Simulation summary

compound	symmetry	system	lab value	theory	remark	result
tetragonal Co-Ga compound CoGa3 (100)	P4_2/mnm	t_film = 6.3 Å	-	LDA	-	electronic density of states near the Fermi level (within about 0.2 eV) 0.806 states/eV per atom
orthorhombic nickel silicide NiSi (110)	Pmmn	t_film = 6.6 Å	-	LDA	-	electronic density of states near the Fermi level (within about 0.2 eV) 0.301 states/eV per atom
vulcanite CuTe	Pmmn	-	-	rVV10	-	electronic density of states near the Fermi level (within about 0.2 eV) 0.450 states/eV per atom; average v_F 6.016 10⁵ m/s
hexagonal Rb-Bi compound Rb3Bi (0001)	P6_3/mmc	t_film = 17.4 Å	-	PBE	-	electronic density of states near the Fermi level (within about 0.2 eV) 0.126 states/eV per atom
TiRu2Cu	P4/mmm	-	-	LDA	-	electronic density of states near the Fermi level (within about 0.2 eV) 1.136 states/eV per atom; average v_F 3.319 10⁵ m/s
η-AuSn4	Ccce	(001) surface, 6.6 Å film	-	PBE	doubtful	electronic density of states near the Fermi level (within about 0.2 eV) 0.406 states/eV per atom
orthorhombic cobalt nickel silicide Co2NiSi6 (100)	Immm	t_film = 7.6 Å	-	r2SCAN	-	electronic density of states near the Fermi level (within about 0.2 eV) 0.500 states/eV per atom
orthorhombic palladium nickel gallium arsenide PdNiGaAs	Pmn2_1	-	-	PBEsol	-	electronic density of states near the Fermi level (within about 0.2 eV) 0.311 states/eV per atom
Mo6C5	C2/m	(110) surface, 4.4 Å film	-	r2SCAN	-	electronic density of states near the Fermi level (within about 0.2 eV) 0.746 states/eV per atom
hexagonal titanium tungsten nitride TiWN2	P-6m2	-	-	PBEsol	-	electronic density of states near the Fermi level (within about 0.2 eV) 0.223 states/eV per atom; average v_F 2.429 10⁵ m/s
HfZrN	Cmmm	(100) surface, 7.5 Å film	-	PBEsol	-	electronic density of states near the Fermi level (within about 0.2 eV) 0.733 states/eV per atom
trigonal Mg-Pb compound Mg2Pb (10-10)	P-3m1	t_film = 14.7 Å	-	r2SCAN	-	electronic density of states near the Fermi level (within about 0.2 eV) 0.448 states/eV per atom
orthorhombic vanadium tungsten silicide VW2Si6	Immm	-	-	PBEsol	-	electronic density of states near the Fermi level (within about 0.2 eV) 0.304 states/eV per atom
tetragonal YNi2B2C (100)	I4/mmm	t_film = 3.5 Å	-	PBE+rVV10L	-	electronic density of states near the Fermi level (within about 0.2 eV) 0.553 states/eV per atom
PdNiGeSi	-	slab model of the (010) surface, approximately 12 Å thick, indexed in the unit cell of the ordered structure	-	WC	-	electronic density of states near the Fermi level (within about 0.2 eV) 0.538 states/eV per atom
HfSTe	P63mc	-	-	PBE	doubtful	electronic density of states near the Fermi level (within about 0.2 eV) 0.282 states/eV per atom
trigonal VPBr	P3m1	2D sheet, 1-layer slab	-	optB88-vdW	-	electronic density of states near the Fermi level (within about 0.2 eV) 0.866 states/eV per atom; spin polarisation near the Fermi level 99.96 %; maximum local spin moment 1.029 μ_B
tetragonal strontium palladium germanide SrPd2Ge2 (100)	I4/mmm	t_film = 6.5 Å	-	optB88-vdW	-	electronic density of states near the Fermi level (within about 0.2 eV) 0.534 states/eV per atom
tetragonal yttrium bismuth oxide Y2BiO2 (101)	I4/mmm	t_film = 11.1 Å	-	PBEsol	doubtful	electronic density of states near the Fermi level (within about 0.2 eV) 0.097 states/eV per atom
tetragonal lanthanum manganese ruthenium silicide LaMnRuSi2 (100)	I-4m2	t_film = 4.1 Å	-	WC	-	electronic density of states near the Fermi level (within about 0.2 eV) 0.877 states/eV per atom; spin polarisation near the Fermi level -10.26 %; maximum local spin moment 3.452 μ_B
hexagonal tantalum nitride TaN (10-10)	P6_3/mmc	t_film = 7.7 Å	-	AM05	-	electronic density of states near the Fermi level (within about 0.2 eV) 0.394 states/eV per atom
cubic Co-Cu compound CoCu2	Fm-3m	-	-	PBE	doubtful	electronic density of states near the Fermi level (within about 0.2 eV) 1.521 states/eV per atom
orthorhombic Co-Fe compound CoFe	Cmmm	-	Fe0.5Co0.5 (alloy): ordered moment 2.9 μB (for Fe, neutron diffraction)	LDA	-	electronic density of states near the Fermi level (within about 0.2 eV) 0.855 states/eV per atom; average v_F 3.739 10⁵ m/s; spin polarisation near the Fermi level -65.26 %; maximum local spin moment 2.670 μ_B
B27 TiSi (010)	-	t_film = 7.3 Å	-	PBE	-	electronic density of states near the Fermi level (within about 0.2 eV) 0.688 states/eV per atom
monoclinic TiPtSe2Te2	Pm	2D sheet, 1-layer slab	-	rev-vdW-DF2	-	electronic density of states near the Fermi level (within about 0.2 eV) 0.349 states/eV per atom
Hf3ZrN4	Imm2	(100) surface, 7.9 Å film	-	r2SCAN	-	electronic density of states near the Fermi level (within about 0.2 eV) 0.535 states/eV per atom
orthorhombic zirconium titanium nitride ZrTi2N3 (001)	Immm	t_film = 4.6 Å	-	PBEsol	-	electronic density of states near the Fermi level (within about 0.2 eV) 0.530 states/eV per atom
B1 ZrC	-	-	-	PBE	-	electronic density of states near the Fermi level (within about 0.2 eV) 0.154 states/eV per atom; average v_F 5.636 10⁵ m/s
rhombohedral Mg-Ga-Bi compound Mg4GaBi (11-20)	R-3m	t_film = 7.0 Å	-	PBEsol	-	electronic density of states near the Fermi level (within about 0.2 eV) 0.500 states/eV per atom
VPtNi	Imm2	(110) surface, 10.8 Å film	-	PBE	-	electronic density of states near the Fermi level (within about 0.2 eV) 0.990 states/eV per atom
orthorhombic W-Mo compound W3Mo (010)	Cmmm	t_film = 6.7 Å	-	PBE	doubtful	electronic density of states near the Fermi level (within about 0.2 eV) 0.890 states/eV per atom
C40 TaSi2	P6_222	-	-	r2SCAN+SOC	-	electronic density of states near the Fermi level (within about 0.2 eV) 0.338 states/eV per atom